First-principles data

HSE12s gives SnHf2Se3Te3 (P3m1) a calculated bandgap energy of 0.00 eV.

GGA-PBEsol predicts that Al5GaIr6 (Cmmm) has a calculated bandgap energy of 0.00 eV.

HSE predicts that MoV11 (Immm) (+0.75% uniaxial strain along [010]) has a calculated bandgap energy of 0.00 eV.

AM05 gives CuHg6 (R-3m) a calculated bandgap energy of 0.00 eV.